DFT results

crystal, system, method, remark, quadrupole coupling C_Q of ¹¹⁵In [MHz], field-gradient asymmetry η
amorphous InGaZnO4 (cooled at 3 K/ps), "In atom (bonded to 6 O at 2.10 to 2.34 Å), defect-free, quenched sample 7", r2SCAN meta-GGA, "such values missed their lab check, which had only other elements; a learned potential made the glass; the sign means little, as η is near 1", -180, 0.91